compound, case, functional, remark, O-La bond length (min) [Å], max. O-La bond distance [Å], length of the O-Zr bond to the adsorbed species [Å]
hydroxylated hexagonal La₂O₃(0001) (10.0 OH/nm²), "surface O atom (bonded to 2 La, and to Zr of the adsorbate; 0.1 Å below the adsorbate-free surface's top heavy atom; one of 2 alike) beside the adsorbed product of the step O-H* + O-Zr(NMe2)3* → (O)2Zr(NMe2)2* + HNMe2 (earlier: Zr(NMe2)4 binds at O-H and loses NMe2 as HNMe2), areal coverage of 0.83 per square nanometer", r2SCAN+rVV10, "one of several forms of this termination; the surface is metastable, as it has a lower form; the product may have lower forms", 2.44, 2.48, 1.98